First-principles data

Q: What does HSE06 give for N on O's site next to Sr on Hf's site in HfZrO4 (Pc) (polar orthorhombic phase, Hf and Zr in alternate (001) planes, charge +2, spin 1/2, on the O site with 2 Hf and 1 Zr at a mean 2.11 Å, about C1 symmetry, nucleus: Zr with 6 O at 1.99 to 2.48 Å and 1 N at 2.23 Å, 2.23 Å from the atom with the most spin) (remark: the isotropic part is numerically unsure by about 3 MHz; the isotropic part lacks core polarization)?
A: The smallest-magnitude principal value of the ⁹¹Zr hyperfine tensor is -11.5 MHz, the intermediate-magnitude principal value of the ⁹¹Zr hyperfine tensor is -12.9 MHz and the largest-magnitude principal value of the ⁹¹Zr hyperfine tensor is -30.4 MHz.

Task: estimate the LAK ΔSCF on r2SCAN geometries result for an In atom (neighbours O at 2.07, 2.12, 2.15 and 2.18 Å; H at 1.84 Å; nearest metal Zn at 3.23 Å; 1.84 Å from the defect) at an O vacancy holding two H (charge 0; as two H on metals; the missing O was bonded to 3 In and 1 Zn; nearest metals In at 2.0 Å, In at 2.1 Å, In at 2.4 Å, Zn at 2.7 Å and In at 3.3 Å) in amorphous InZnO_x (In/Zn = 2/1) (remark: not checked against measurements; a learned potential made the glass).
Answer: EB(In 3d) − ⟨EB(In 3d, defect-free film)⟩ 0.05 eV

Q: What does ωB97X-D3(BJ) give for an intermediate of the gas-phase oxidative addition Rh(MeCp) + SiHCl3 → RhH(SiCl3)(MeCp) (triplet spin state, new bonds formed and old bonds not yet broken)?
A: The S − S(separated reactants) at 298 K and 1 bar is -172.3 J/(mol K), the Hirshfeld charge of the first reactant fragment is 0.25 e and the spin density summed over the first reactant's atoms is 1.85.

Task: estimate the r2SCAN+rVV10 result for the etch step COF2(g) → COF (on 1 Ge) + F (on 1 Ge) (COF2 breaking its C-F bond) on bare Ge(111), with adatoms and rest atoms (2×2) (cell area 1.66 nm²) (remark: its k-points omit Γ, so the gap may be too wide).
Answer: highest occupied level of the slab relative to the vacuum level before reaction -4.79 eV and energy of the lowest unoccupied state of the initial slab, referenced to vacuum -4.20 eV

Task: estimate the optB88-vdW//rev-vdW-DF2 result for the splitting of surface-bound N2H4 into 2 surface-bound NH2 fragments on iridium(111) with a pre-existing chlorine coverage of 7.8 atoms per nm² (supercell area of 1.03 nm²) (remark: the same calculation in rev-vdW-DF2 missed its lab check on clean surfaces' barriers; the layer rearranges into a higher form than its reference, and a lower one may exist; the search may have missed a lower arrangement of the layer; the saddle is mainly another motion than the bond's breaking).
Answer: forward barrier Ea,fwd, referenced to the adsorbed reactant 1.07 eV and activation energy of the reverse reaction from the separately adsorbed products 0.72 eV

Task: estimate the rev-vdW-DF2 result for the reaction HfCp(NH)Cl* → HfCpCl* + NH* on Hf/N-terminated HfN(100) (remark: this method puts whole depositions too far uphill).
Answer: reaction energy relative to isolated adsorbed species, without coadsorbate interactions 1.60 eV

Q: What does ωB97M-V/C-PCM//B3LYP-D4 give for H2O2-mediated In–O bond scission in the In2O3 model cluster InF2(H2O)-OIn(OH)2(H2O) in water without cleavage of the etchant's O–O bond (extra explicit waters: 3, etchant: 1 M, path: new group binds to the metal first) (remark: this method missed its lab check; includes the metal's uptake of water; the metal may hold too few waters; forms with a further bridge, which can be much lower, were left out)?
A: The reactant-complex free energy at 25 °C, referenced to the free reactants is -92.5 kJ mol⁻¹, the ΔG‡(TS1) vs. separated reactants (In–O formation, 25 °C) is -72.1 kJ mol⁻¹, the Gibbs energy change at 25 °C from the separated reactants to the first intermediate (bond uncleaved, metal bearing a new group other than water) is -91.7 kJ mol⁻¹, the ΔG(IM2) relative to isolated reactants (bond unbroken, new metal-bound group other than H₂O, T = 25 °C) is -91.8 kJ mol⁻¹ and the Gibbs free energy change from the separated reactants to the product complex at 25 °C is -70.4 kJ mol⁻¹.

Task: estimate the LC-ωPBE-D3(BJ)/SMD//B3LYP-D4 result for the breaking of the Ge-Si bond in a cluster model of SiGe, Ge(SiH3)(OH)F-SiH3, on reaction with HF2⁻ in the aqueous phase (3 additional explicit water molecules, 1 M etchant, associative mechanism) (remark: this method missed its lab check).
Answer: reactant-complex free energy at 25 °C, referenced to the free reactants 21.9 kJ mol⁻¹, G_rel of the 1st intermediate (adduct, T = 25 °C, referenced to separated reactants) 18.7 kJ mol⁻¹, Gibbs energy of the Ge–Si cleavage transition state (TS2) at 25 °C measured from the reactants at infinite separation 153.3 kJ mol⁻¹, Gibbs energy of the 2nd intermediate with respect to the infinitely separated reactants at 25 °C (bond ruptured, new group attached to the centre) 144.8 kJ mol⁻¹, ΔG‡ of TS3 (step with 2 H transfers) with respect to the separated reactants at 25 °C 157.6 kJ mol⁻¹ and Gibbs free energy change from the separated reactants to the product complex at 25 °C -18.1 kJ mol⁻¹

Task: estimate the ωB97M-V/C-PCM//B3LYP-D4 result for the aqueous cleavage of the Si-C bond of SiF3-CH2Cl (a cluster model of a low-k film, as made or after a plasma) by OH⁻ (3 further explicit waters, etchant at 1 mol/L, associative path) (remark: this method missed its lab check).
Answer: reactant-complex free energy at 25 °C, referenced to the free reactants 39.5 kJ mol⁻¹, G_rel of the 1st intermediate (adduct, T = 25 °C, referenced to separated reactants) -75.2 kJ mol⁻¹, ΔG(separated reactants → transition state 2) for forming the Si–O bond at 25 °C -50.3 kJ mol⁻¹, relative Gibbs energy of the adduct INT2 (25 °C, separated reactants as zero) -54.5 kJ mol⁻¹, relative free energy of the third TS with respect to the separated reactants, Si-C scission and H transfer at 25 °C 44.4 kJ mol⁻¹ and Gibbs free energy change from the separated reactants to the product complex at 25 °C -181.6 kJ mol⁻¹

Task: estimate the harmonic transition-state theory on optB88-vdW//rev-vdW-DF2 result for the reaction CH3CH2I* → CH3CHI* + H* on Mo(110) precovered with 1.8 CH2CHCHCH2 per nm² (1.12 nm² cell) (remark: the same calculation in rev-vdW-DF2 missed its lab check on clean surfaces' barriers; the layer has a lower arrangement that the search missed; only an estimate, as no saddle converged; may be too fast, as any rise to the separated fragments isn't counted; a reactant or product has no intact minimum; further bonds break past the saddle).
Answer: log₁₀ of the forward rate constant kf (s⁻¹) at 200 °C 12.1, log₁₀ of the forward rate constant kf (s⁻¹) at 300 °C 12.2 and log₁₀ of the forward rate constant kf (s⁻¹) at 400 °C 12.3

Task: estimate the ωB97M-V//r2SCAN+rVV10 result for the reaction O-H* + InMe3 → O-InMe2* + CH4 (first ligand exchange) on amorphous Al2O3 with 7.2 OH per nm² (1.11 nm² cell) (remark: r2SCAN+rVV10 missed its lab check on barriers; one patch of a glass that a learned potential made).
Answer: activation barrier relative to the adsorbed state 0.70 eV, TS energy vs. separated reactants -0.57 eV and barrier for the back reaction of the adsorbed products 1.96 eV

Task: estimate the r2SCAN ΔSCF result for an O atom (neighbours In at 2.14 Å (which has 5 O), In at 2.20 Å (6 O), In at 2.26 Å (6 O), In at 2.27 Å (5 O); 3.6 Å from the defect) at an O vacancy (charge +2; the missing O was bonded to 3 In; nearest metals In at 2.3 Å, In at 2.4 Å, In at 2.8 Å, In at 3.6 Å and In at 3.6 Å) in amorphous indium gallium zinc oxide with an atomic ratio of In:Ga:Zn = 4:1:1 (remark: not checked against measurements; a learned potential made the glass; includes a lasting rearrangement of the glass; without the cell's charged background, about 0.2 eV higher per unit of positive charge).
Answer: EB(O 1s) − ⟨EB(O 1s, defect-free film)⟩ 0.20 eV

Q: What does PBEsol give for antipolar o-Hf0.75Zr0.25O2 (Pbca) with 3.12% Mg cation substitution compensated by 1.56% vacancies on the O sublattice (stress-free, Hf23Zr8MgO63 SQS supercell, one configuration) (remark: not checked against measurements)?
A: The energy difference from the polar Pca2_1 phase, E − E(Pca2_1) is -14.2 meV per formula unit.

Task: estimate the HSE06 result for gallium on the arsenic site near the Al2O3/GaAs(001) interface (As-terminated GaAs) (3.4 Å into the GaAs from interface 2, the lower As-terminated (001) face of GaAs against Al2O3, at a site bonded to 4 Ga) (remark: one site in one model; this method missed its lab check).
Answer: ET,vert(-1→-2) − EV(GaAs) 1.11 eV, relaxation energy after the vertical transition from charge -1 to -2 0.30 eV, ET,vert(-2→-1) − EV(GaAs) 0.54 eV, relaxation energy after the vertical transition from charge -2 to -1 0.27 eV and ΔQ (-1/-2) 3.1 amu^½ Å

Q: What does r2SCAN give for an O atom (bonded to 4 In; 3.00 Å from the defect) at interstitial H (charge +1; as a hydroxyl; nearest metals In at 2.6 Å, Zn at 2.6 Å, In at 2.6 Å, In at 2.7 Å and In at 3.2 Å) in amorphous In-Zn oxide (In:Zn = 1:1) (remark: not checked against measurements; a learned potential made the glass; without the cell's charged background, about 0.2 eV higher per unit of positive charge; with the core hole its sign may differ)?
A: The initial-state O 1s core-level binding energy shift relative to the O average in the defect-free film is 0.30 eV and the O 1s binding energy shift in the initial-state approximation, relative to the same atom without the defect is 0.04 eV.

Task: estimate the HSE06+D3(BJ) result for an S vacancy plus Cl close to the interface between amorphous Al2O3 and a MoS2 monolayer (distance to interface 1 = 1.5 Å, in 1L-MoS2) (remark: one site in one model; shallow levels aren't counted).
Answer: most stable charge state for EF at the valence band maximum of monolayer MoS2 1 e and stable charge state with the Fermi level at the conduction band minimum of monolayer MoS2 -1 e

Task: estimate the RPBE on r2SCAN+rVV10 geometries result for Cs single atom on free-standing 1H-phase MoS2 monolayer with one Nb dopant occupying one Mo site (remark: the same calculation in r2SCAN+rVV10 missed its lab check).
Answer: adsorption energy at the most stable site, relative to the isolated atom (positive = bound) 3.29 eV, relative energy of the permeation transition state (reference: isolated atom) 12.36 eV, energy of the lowest-energy site referenced to the adatom on the pristine sheet -1.91 eV and relative energy of the pass-through transition state (zero: adatom on pristine sheet) 13.74 eV

Q: What does r2SCAN+rVV10//rev-vdW-DF2 give for Ti(CH3)Cl2* → Ti(CH3)Cl* + Cl* on N/Ti-terminated TiN(100) (remark: the same calculation in rev-vdW-DF2 missed its lab check)?
A: The forward barrier Ea,fwd, referenced to the adsorbed reactant is 0.92 eV.

Task: estimate the rev-vdW-DF2 result for niobium cluster (n = 5) on a monolayer MoSe2 support (lowest-energy structure found, unreacted with the surface) (remark: the same calculation in r2SCAN+rVV10 missed its lab check; the program warned about an electronic state).
Answer: mean adsorption energy per atom relative to free atoms (positive = exothermic) 4.91 eV

Task: estimate the rev-vdW-DF2 result for an ordered monolayer of the amine C4H11N (R-NH2 → RNH2*, R = butyl) on bare rutile GeO2(110) (3.74 molecules per nm², 2 per cell) (remark: sensitive to the slab's thickness).
Answer: count of tail torsion angles in the gauche state 0 per cell, average number of molecule–surface bonds 1 per molecule and mean molecule–substrate nitrogen–germanium bond distance 2.12 Å

Q: What does rev-vdW-DF2 give for SiHCH3* → SiCH3* + H* on Si/Ti-terminated Ti5Si3(0001) (remark: not checked against measurements; the program warned about an electronic state)?
A: The reaction energy relative to isolated adsorbed species, without coadsorbate interactions is -0.84 eV.

Task: estimate the PW6B95-D3(BJ)//ωB97X-D3(BJ) result for the gas-phase protolysis Pt(CH3)3Cp + N2H4 → Pt(NH2NH)(CH3)2Cp + CH4 (remark: the same calculation in ωB97M-V missed its lab check on transition metals' reaction enthalpies).
Answer: heat of reaction ΔH at 298 K -3.7 kJ mol⁻¹

Task: estimate the r2SCAN molecular dynamics result for the recoil ejection of W from the surface of O/W(110) at a coverage of 1.2 atoms/nm² (one trajectory following a 11.45 eV push of W directly away from the surface along its normal, 10 W-W and 1 W-O bonds holding it, 1.16 Å beneath the uppermost atom, 0.85 nm² cell at 0 K).
Answer: upward displacement of the W atom at 15.86 fs 0.54 Å, upward displacement of the W atom at 33.25 fs 1.07 Å, upward displacement of the W atom at 51.25 fs 1.57 Å, upward displacement of the W atom at 69.25 fs 2.02 Å, upward displacement of the W atom at 93.25 fs 2.53 Å and upward displacement of the W atom at 120.25 fs 3.01 Å

Task: estimate the r2SCAN+rVV10//rev-vdW-DF2 result for the reaction SiH3CH3* → CH3* + SiH3* on Ni/Si-terminated NiSi(111) precovered with 1.9 Me-amd per nm² (1.54 nm² cell, Me-amd: N,N'-dimethylacetamidinate) (remark: the same calculation in rev-vdW-DF2 missed its lab check on clean surfaces' barriers; the layer rearranges into a higher form than its reference, and a lower one may exist; the barrier may be too high, as the path starts above the reactants' lowest state; the search may have missed a lower arrangement of the layer; only an estimate, as no saddle converged).
Answer: activation energy of the reverse reaction from the separately adsorbed products 2.34 eV

Task: estimate the DD-r2SCAN result for the H_{i}-V_{O} associate in alpha-quartz silica (total magnetization (μB): 0 for q = +1, 1 for q = 0) (remark: one charge is never the lowest (negative U)).
Answer: ΔQ (+1/0) 10.09 amu^½ Å and maximum atomic displacement between charge states +1 and 0 0.84 Å

Q: What does TASK on r2SCAN+rVV10 geometries give for a polar Pca2_1 HfO2(001) slab between the (110) faces of two tungsten electrodes shorted together (8 cation planes thick, bcc W strained to fit the film, abrupt single-domain model, polarization counted from cubic fluorite, with 1/2 O removed for each outermost cation at its top interface, polarized toward the top interface) (remark: not checked against measurements)?
A: The change in electron barrier height at the top interface relative to the stoichiometric interface is -0.97 eV.

Q: What does HSE06 give for an O vacancy in amorphous In-Ga oxide (In:Ga = 1:5) (mean over 10 sites with 1 In + 2 Ga around the O site) (remark: a learned potential made the glass; not checked against measurements)?
A: The lowest single-hop vacancy migration barrier, charge +2 is 0.69 eV.

Q: What does r2SCAN give for an O atom (bonded to 1 Ga and 2 Zn; 2.81 Å from the defect) at an O vacancy with one H 2.5 Å away (charge -1; as H on metal; the missing O was bonded to 2 Ga and 1 Zn; the metals nearest to the vacant site are Ga at 1.4 Å, Zn at 1.6 Å, Ga at 2.9 Å, Ga at 3.4 Å and Zn at 3.4 Å) in amorphous In-Ga-Zn oxide (In:Ga:Zn = 2:3:1) (remark: such values missed their lab check; a learned potential made the glass; metals trap two of the electrons, and in HSE06 such forms are almost never as stable as charge +1)?
A: The nuclear quadrupole coupling constant C_Q of ¹⁷O is 5.35 MHz and the EFG asymmetry parameter η is 0.32.

Q: What does transition-state theory on rev-vdW-DF2//r2SCAN+rVV10 give for the ligand transfer F* + HI → I* + HF, which hands I to a top Al atom (originally bonded to 5 F) on α-AlF3(11-20) (1.39 nm² supercell) (remark: r2SCAN+rVV10 missed its lab check on barriers; the products lie above the transition state)?
A: The log10 of the rate per vacant site in s⁻¹ for barrier crossing from the gas phase, 1 Torr and 150 °C is 2.6, the log10 of the rate per vacant site in s⁻¹ for barrier crossing from the gas phase, 1 Torr and 250 °C is 2.5, the log10 of the rate per vacant site in s⁻¹ for barrier crossing from the gas phase, 1 Torr and 350 °C is 2.5, the log10 k (k in s⁻¹) at 150 °C, starting from the adsorbed state is 7.4, the log10 k (k in s⁻¹) at 250 °C, starting from the adsorbed state is 8.4 and the log10 k (k in s⁻¹) at 350 °C, starting from the adsorbed state is 9.0.

Task: estimate the HSE06 on r2SCAN geometries result for Ta on Si's site at the Si core of the basal 90° Shockley partial in silicon carbide (P63mc) (4H polytype, Burgers vector 1/3⟨1-100⟩, line along ⟨11-20⟩, glide plane (0001), core structure: glide set, with the double-period reconstruction, one defect per 12.3 Å of line) (remark: the same calculation in r2SCAN missed its lab check in Si).
Answer: defect–dislocation binding energy at EF = EV + 0.6 eV, positive for attraction 0.95 eV and defect–dislocation binding energy at EF = EV + 2.91 eV, positive for attraction 1.51 eV

Q: What does rev-vdW-DF2 on r2SCAN+rVV10 geometries give for the reaction Si-O + NH3 → Si-NH2 + H-O of one molecule with one Si-O bond in Si44O66 model of amorphous SiOₓ with x = 1.5 (one bond chosen as representative, 1.63 Å long, coordination 4 O at the attacked Si and 2 Si at the leaving O, angle at that O 156°) (remark: the same calculation in r2SCAN+rVV10 missed its lab check on reaction energies; the glass is a bond-switching model)?
A: The ΔrE relative to the infinitely separated molecule and glass, negative if exoergic is 0.92 eV.

Q: What does HSE06-D3//r2SCAN+rVV10 give for adsorbed OH on β-Si3N4(0001) with surface Si–H and NH densities of 6.0 and 6.0 nm⁻² (coverage 0.67 per nm², reacted: its O on 1 Si, H came loose from the slab, and in the surface 1 Si-H bond opened) (remark: not checked against measurements; other products may be lower)?
A: The energy change on reactive adsorption of the gas-phase molecule (negative if exothermic) is -1.71 eV.